Sr3Ge2O3Te3 (space group R3m) / at 0 K, r2SCAN+rVV10 / maximum rij^S: 1.76 pm/V / maximum clamped electro-optic figure of merit n³r: 23.8 pm/V / clamped (n³r/ε)_max with ε along the field: 2.35 pm/V
orthorhombic lanthanum orthotantalate / at 0 K, r2SCAN / maximum rij^S: 14.50 pm/V / highest ratio of constant-strain n³r to relative permittivity along the field: 3.60 pm/V / maximum clamped electro-optic figure of merit n³r: 149.3 pm/V
WTeO5 (space group No. 4) / at 0 K, r2SCAN+rVV10 / maximum rij^S: 27.61 pm/V / maximum clamped electro-optic figure of merit n³r: 275.1 pm/V / clamped (n³r/ε)_max with ε along the field: 12.93 pm/V
AgBr (space group F-43m) / at 0 K, r2SCAN / maximum rij^S: 4.17 pm/V / maximum clamped electro-optic figure of merit n³r: 33.1 pm/V / clamped (n³r/ε)_max with ε along the field: 5.20 pm/V
cesium rubidium lead fluoride (CsRbPb2F6) (space group No. 26) / at 0 K, r2SCAN / maximum rij^S: 11.11 pm/V / maximum clamped electro-optic figure of merit n³r: 49.7 pm/V / highest ratio of constant-strain n³r to relative permittivity along the field: 3.55 pm/V
Sr2(NO3)(OH)3 (space group No. 189) / at 0 K, r2SCAN / maximum rij^S: 0.08 pm/V / highest ratio of constant-strain n³r to relative permittivity along the field: 0.05 pm/V / maximum clamped electro-optic figure of merit n³r: 0.4 pm/V
LiInSiTe4 (space group No. 82) / at 0 K, r2SCAN+rVV10 / maximum rij^S: 6.70 pm/V / maximum clamped electro-optic figure of merit n³r: 122.5 pm/V / clamped (n³r/ε)_max with ε along the field: 13.09 pm/V
rubidium germanium trichloride (space group No. 33) / at 0 K, r2SCAN / maximum rij^S: 15.85 pm/V / maximum clamped electro-optic figure of merit n³r: 87.7 pm/V / clamped (n³r/ε)_max with ε along the field: 11.11 pm/V